Calculated properties

With DFT (PBEsol), we obtain for SnMgPd (No. 216) a volume of 20.6 Å³ per atom.